{"compound": "Zr₂Ge₂SbTe", "space_group": "P4mm", "method": "r2SCAN", "volume [Å³ per atom]": 21.5}
{"compound": "HfO(ClO₂)₂", "space_group": "C2/m", "method": "r2SCAN", "volume [Å³ per atom]": 19.9}